Calculated properties

- triclinic (SF<sub>2</sub>)(CSOF<sub>4</sub>) in P1: r2SCAN+D4 ΔH<sub>f</sub> -1.37 eV per atom